{"compound": "reduced-density amorphous InGaZnO4 (ρ = 5.53 g cm⁻³)", "system": "O atom (bonded to 1 In, 1 Ga and 1 Zn; 3.17 Å from the defect) at an O vacancy (charge 0; the missing O was bonded to 1 In, 1 Ga and 1 Zn; nearest metals Zn at 1.4 Å, Ga at 1.7 Å, In at 1.9 Å, Zn at 2.8 Å and Zn at 3.4 Å)", "method": "r2SCAN", "remark": "such values missed their lab check; a learned potential made the glass", "¹⁷O quadrupole coupling C_Q (eQV_zz/h) [MHz]": 6.08, "asymmetry η_Q of the quadrupole coupling tensor": 0.06}
{"compound": "α-cristobalite SiO2 (101) with silanol number α_OH = 4.9 nm⁻² (single silanols)", "system": "C atom (in C6H15HfO3; bonded to 2 H, O and C; one of 3 alike) of the adsorbed product of the step O-H* + Hf(OEt)4 → O-Hf(OEt)3* + EtOH, at a coverage of 0.61/nm²", "method": "HSE06 ΔSCF on r2SCAN+rVV10 geometries", "remark": "not checked against measurements; the product may have lower forms", "core-level C 1s binding-energy shift (relative to C bonded to 2 H, O and C in gaseous Hf(OEt)4) [eV]": -0.08}